| Compound | Case | Theory | Remark | Result |
|---|---|---|---|---|
| otherwise saturated H/Si(001)-(2×1) surface | reaction GeCl3* + H* → GeCl2* + HCl(g) (elimination from an adsorbed fragment; the group's Cl leaves with the other site's H) at neighbouring atoms of two dimers in one row (Ge-GeCl3 and Ge-H), computational cell spanning 2.36 nm^2 | r2SCAN+rVV10 | - | Cl-H distance at the transition state (a bond that the reaction forms) 1.39 Å; Ge-Cl distance at the transition state (a bond that the reaction breaks) 3.03 Å; Ge-H distance at the transition state (a bond that the reaction breaks) 2.00 Å |
| Pt(111)-(2×2)-O, with O at 0.25 ML in fcc hollows | etch step HCl(g) → Cl (on 1 Pt) + H (on 1 O) (HCl splitting its H-Cl bond, starting over Pt and O), in-plane supercell area: 1.07 nm2 | r2SCAN+rVV10 | its electronic state is in doubt | Cl-H distance at the transition state (a bond that the reaction breaks) 1.42 Å; lower bound on the transition state's imaginary frequency 481 cm-1 |